We ran r²SCAN + Landauer transport on Mg at the Σ9 (221)[1-10] symmetric tilt grain boundary in fcc Cu (on Cu sites, solute coverage 5.21 atoms/nm²) (remark: this method missed its lab check on pure metals' clean boundaries; the solute changed the boundary's structure; may not be converged) and found that its change in specific resistance relative to the clean grain boundary is -0.079 fΩ m², its resistance-area product is 0.171 fΩ m², its 1 − T̄ (T̄ = mean electron transmission probability) is 16.3 % and its area-normalized Landauer conductance is 0.9538 ×10¹⁵ S/m².

When F at the Σ3 (112)[1-10] coherent twin boundary in bcc Mo (interstitially segregated, 1.37 solute atoms per square nanometre) is calculated with r²SCAN + Landauer transport (remark: this method missed its lab check on pure metals' clean boundaries; may not be converged), the change in specific resistance relative to the clean grain boundary is 0.138 fΩ m², the resistance-area product is 0.791 fΩ m², the 1 − T̄ (T̄ = mean electron transmission probability) is 48.7 % and the area-normalized Landauer conductance is 0.6155 ×10¹⁵ S/m².

When H at the (21-31) twin GB in Ru (hcp) (interstitially segregated, 3.21 solute atoms per square nanometre) is calculated with r²SCAN + Landauer transport (remark: this method missed its lab check on pure metals' clean boundaries; may not be converged), the change in specific resistance relative to the clean grain boundary is 0.004 fΩ m², the resistance-area product is 0.772 fΩ m², the 1 − T̄ (T̄ = mean electron transmission probability) is 53.9 % and the area-normalized Landauer conductance is 0.6984 ×10¹⁵ S/m².